DFT results

[r²SCAN+rVV10 with HSE06 band edges] tetragonal CdAs2(110) on an orthorhombic InBr(010) substrate: valence band step from InBr to CdAs2 = 0.01 eV, conduction band step from InBr to CdAs2 = -0.39 eV